Calculated properties

r2SCAN-L predicts that Hg2Zn2S3Te (P4mm) has a DOS near EF (about ±0.2 eV) of 0.148 states/eV per atom. DFT (LDA) gives bromoform (CHBr3) (P63, #173) (at 4.5 GPa) a lowest ω_opt(Γ) (< 0 if imaginary) of 63.23 cm^-1.